First-principles data

With mBJ, we obtain for iridium antimonide (IrSb3) in No. 204 (based on the r2SCAN crystal structure) a calculated energy band gap of 0.29 eV.

Measurements on Fe5O12Y3 (Ia-3d) find a C44 of 76.4 GPa (garnet, single crystal, 298 K, adiabatic). Calculations on yttrium iron garnet (Fe5O12Y3) with r²SCAN yield a C33 of 271 GPa, a C44 of 75.4 GPa and a C66 of 75.4 GPa.

With r2SCAN+D4, we obtain for full-Heusler Ni2SnTi a net spin moment of 0.00 Bohr magnetons per atom.

Measurements on BaO (Fm-3m) find a zone-centre TO phonon of 146 cm⁻¹. With revPBE+D3, we obtain for rock-salt BaO in No. 225 a zone-center transverse-optic mode frequency ωTO of 87.5 cm^-1.